Computed values

Ga2GeTe (I-42d), (101) face / PBEsol (remark: may be polar) / surface energy per unit area 0.7 J m-2
Sr3Pt4Cd7 (Immm), (012) face / r2SCAN / surface energy per unit area 0.8 J m-2
Ag2Al2Te3Se (C2) / r2SCAN+rVV10 / bulk modulus B 52 GPa
Li2ZnSnS4 (Pc) / r2SCAN / crystal density 3.16 g/cm3 / ΔE vs. competing phases -18 meV per atom / cohesive energy Ec 3.52 eV/atom [measured: Li2ZnSnS4 (phase not stated): density = 3.173 g/cm³ (calculated from X-ray cell)]
pyrite-type CuS2 / anisotropic Eliashberg theory in PBEsol / anisotropic Eliashberg Tc 1.3 K [measured: superconducting temperature = 1.56 K]
La2Ni4AlSi3 (P-4m2), (103) face, spin-restricted / r2SCAN / surface energy per unit area 1.4 J m-2
Co5Ga6 (Immm), gap: HSE06, wavelength: 193, period: 100, width: 30, height: 150 / r2SCAN, with independent particles / index of refraction of the film at 193 nm 2.26 / optical constant k of the film at 193 nm 2.74
NdAlTeO6 (P-31c) / r2SCAN / lattice thermal conductivity κa at 300 K from r2SCAN BTE calculations 8.28 W/(m K) / κ_lat,b (300 K, BTE, r2SCAN) 8.28 W/(m K) / lattice thermal conductivity along [001] at 300 K obtained by solving the BTE with r2SCAN force constants 7.06 W/(m K) / phonon mean free path at which the normalized cumulative κL reaches 0.5 (BTE with r2SCAN, T = 300 K) 26.4 nm / mean κ_lat at 300 K with no phonon–isotope scattering (r2SCAN phonon BTE) 8.01 W/(m K) / 4ph scattering rate Γ_4ph normalised by the total rate for heat-carrying modes at 300 K (BTE with r2SCAN force constants) 3.6 %
Ag2HgGeTeS3 (Cm) / Boltzmann equation in r2SCAN / mean relative phonon linewidth at 300 K (r2SCAN) 9.7 %
LaRhGa4 (Pmma) / r2SCAN+rVV10 / calculated bandgap 0.0 eV
In3AsSe2 (I4/mmm), spin-orbit: if heavy / linear response in r2SCAN / electron-phonon mass enhancement parameter λ 0.58
Na4Au3Ga (I4/mcm) / r2SCAN / RMS Fermi velocity vF,rms 6.09 10⁵ m/s / a-axis plasma frequency 2.56 eV / ωp,b 2.56 eV / c-axis plasma frequency 4.48 eV
MnCo (Pm-3m), (310) face / r2SCAN / surface energy per unit area 2.3 J m-2
Fe4OF6 (C2/c) / r2SCAN+U / crystal density 4.62 g/cm3 / ΔE vs. competing phases 36 meV per atom
Li2GeS3 (Cc) / r2SCAN+rVV10 / mean atomic volume 20 Å^3/atom
AgInS2 (Pna21) / HSE06 / magnetic moment per atom 0.0 μB per atom